Computed values

| Formula | Symmetry | System | Method | Remark | Isotropic ²⁹Si hyperfine coupling a [MHz] | Axial ²⁹Si hyperfine coupling b (A∥ = a + 2b) [MHz] |
|---|---|---|---|---|---|---|
| diamond cubic Si | #227 | indium–indium defect pair (In<sub>Si</sub>–In<sub>Si</sub>), charge -1, spin 1/2, about D3d symmetry, nucleus: Si with 4 Si at 2.33 to 2.36 Å, 3.92 Å from the atom with the most spin, mean of 12 alike | PBEsol on HSE06 geometries | the isotropic part lacks core polarization | 0.29 | 0.16 |